Computed values

HSE06 predicts that a gallium-for-indium substitution neighboring a missing indium atom (Ga_In–v_In) in bixbyite In₂O₃ (charge 0, spin 1/2, on the In site with 6 O at a mean 2.19 Å and the In site with 6 O at a mean 2.19 Å, about C1 symmetry, nucleus: O with 1 O at 1.31 Å and 2 In at 2.45 to 2.49 Å, with the most spin) (remark: the sign means little, as η is near 1) has a quadrupole coupling eQVzz/h of ¹⁷O of -14.0 MHz and a field-gradient asymmetry η of 1. r2SCAN on HSE06 geometries gives a missing nitrogen atom (v_N) in sinoite (Si₂N₂O) (charge -2, spin 1/2, about C1 symmetry, nucleus: O with 2 Si at 1.61 to 1.68 Å, 3.44 Å from the atom with the most spin) a quadrupole coupling eQVzz/h of ¹⁷O of -4.24 MHz and a net spin on the atom (in its Voronoi cell) of 0.018 electrons. r2SCAN on HSE06 geometries gives a tungsten-for-indium substitution neighboring a missing gallium atom (W_In–v_Ga) in monoclinic InGaZnO₄ (space group P2/m) (Ga and Zn ordered in rows, charge +1, spin 1/2, on the In site with 6 O at a mean 2.19 Å, about C1 symmetry, nucleus: O with 2 Ga at 1.88 to 1.91 Å and 1 Zn at 2.00 Å, 2.59 Å from the atom with the most spin) (remark: not fully relaxed) a quadrupole coupling eQVzz/h of ¹⁷O of 4.70 MHz and a net spin on the atom (in its Voronoi cell) of 0.043 electrons. r2SCAN on HSE06 geometries gives a missing aluminum atom (v_Al) in theta-Al₂O₃ (charge +2, spin 3/2, on the Al site with 4 O at a mean 1.77 Å, about C1 symmetry, nucleus: O with 1 O at 1.32 Å and 2 Al at 1.92 to 2.10 Å, 5.35 Å from the atom with the most spin) (remark: a lower, rearranged state exists; the state is in doubt; the ground state is unsure) a quadrupole coupling eQVzz/h of ¹⁷O of -14.5 MHz and a net spin on the atom (in its Voronoi cell) of 0.305 electrons. r2SCAN on HSE06 geometries gives a nitrogen-for-oxygen substitution neighboring a phosphorus-for-silicon substitution (N_O–P_Si) in α-quartz SiO₂ (space group P3₂21) (charge +1, spin 1/2, about C1 symmetry, nucleus: O with 2 Si at 1.60 to 1.62 Å, 2.69 Å from the atom with the most spin) a quadrupole coupling eQVzz/h of ¹⁷O of -5.05 MHz and a net spin on the atom (in its Voronoi cell) of 0.046 electrons. r2SCAN on HSE06 geometries gives an aluminum-for-hafnium substitution (Al_Hf) in monoclinic HfO₂ (space group P2₁/c) (charge +1, spin 1, about C1 symmetry, nucleus: O with 3 Hf at 2.03 to 2.18 Å, 2.71 Å from the atom with the most spin) (remark: a lower, rearranged state exists; the sign means little, as η is near 1) a quadrupole coupling eQVzz/h of ¹⁷O of 1.23 MHz. HSE06 predicts that a sodium-for-gallium substitution (Na_Ga) in β-Ga₂O₃ (charge -1, spin 1/2, on the Ga site with 6 O at a mean 2.00 Å, about C1 symmetry, nucleus: O with 2 Ga at 1.77 to 1.78 Å and 1 Na at 2.11 Å, 3.18 Å from the atom with the most spin) (remark: the sign means little, as η is near 1) has a quadrupole coupling eQVzz/h of ¹⁷O of -5.21 MHz and a field-gradient asymmetry η of 1. DD-PBE0 on HSE06 geometries gives a missing silicon atom (v_Si) in tetragonal HfSiO₄ (space group I4₁/amd) (charge +1, spin 3/2, about Cs symmetry, nucleus: O with 1 Si at 1.63 Å and 2 Hf at 2.15 to 2.31 Å, 2.19 Å from the atom with the most spin) (remark: this charge is never the stable one; a lower, rearranged state exists; the state is in doubt; the ground state is unsure; the sign means little, as η is near 1) a quadrupole coupling eQVzz/h of ¹⁷O of -3.83 MHz.